Relaxed structures from a DFT study of Pd on Zr's site in HfZrO4 (P-1)

They can include metastable forms and reference structures, such as a clean host or a free molecule. Learned potentials proposed many of the starting structures, and made any amorphous part.

A periodic cell (Hf12O48PdZr11, charge -4), relaxed in DD-RSH-CAM with forces of up to 0.16 eV/Å left:
72
Lattice="-6.0065 5.1987 -5.2178 -6.0416 -5.2094 -5.2139 -3.3502 0.0228 10.493" pbc="T T T"
Pd -9.647 1.066 -7.409
O -8.439 -1.042 -7.131
Hf -7.353 -2.407 -6.321
Hf -7.354 2.822 -6.248
O -8.909 1.744 -5.732
O -6.284 -3.977 -5.184
O -11.02 -1.399 -5.153
O -6.217 1.24 -5.038
O -11.476 1.391 -4.891
O -8.104 -1.733 -4.399
O -8.091 3.558 -4.367
Hf -9.839 -2.793 -4.115
Hf -9.792 2.357 -4.064
Zr -12.011 -0.216 -3.694
Zr -6.919 -0.25 -3.638
O -8.579 0.897 -3.264
O -5.493 3.698 -2.779
O -6.128 -3.713 -2.656
O -10.444 -1.333 -2.65
O -5.324 -1.311 -2.708
O -10.891 1.323 -2.376
O -5.781 1.284 -2.416
O -7.636 -0.923 -1.752
O -2.5 -0.876 -1.807
O -12.751 -0.854 -1.735
O -7.657 4.337 -1.74
Zr -4.231 0.194 -1.484
Zr -14.454 0.246 -1.442
Zr -9.33 0.211 -1.415
Hf -6.399 -2.478 -1.067
Hf -6.411 2.866 -1.044
O -3.045 1.703 -0.77
O -8.192 -3.472 -0.742
O -8.143 1.713 -0.71
O -10.04 -1.278 -0.064
O -4.875 -1.278 -0.093
O -5.349 1.223 0.159
O -10.477 1.297 0.202
O -7.223 -1.692 0.846
O -7.27 3.533 0.846
O -12.293 -1.874 0.863
Hf -8.917 -2.808 1.147
O -13.164 0.571 1.108
Hf -8.919 2.394 1.151
Zr -6.024 -0.226 1.547
Zr -11.318 -0.235 1.613
Zr -0.824 -0.193 1.569
O -7.775 -4.354 1.841
O -2.662 0.851 1.844
O -7.704 0.903 1.855
O -9.465 -1.344 2.54
O -4.475 -1.346 2.544
O -9.573 3.895 2.523
O -10.072 -3.853 2.745
O -9.954 1.378 2.827
O -4.922 1.375 2.767
O -6.704 -0.791 3.474
Zr -8.472 0.221 3.749
Zr -3.323 0.244 3.724
O -7.409 -3.259 4.245
Hf -5.586 -2.373 4.172
Hf -5.557 2.818 4.183
O -7.293 1.742 4.451
O -4.02 -1.253 5.141
O -9.105 3.923 5.131
O -9.164 -1.248 5.176
O -4.454 1.268 5.371
O -6.323 -1.73 6.05
Hf -8.08 -2.817 6.319
Hf -8.04 2.386 6.388
Zr -5.128 -0.215 6.789
O -6.849 0.862 7.091
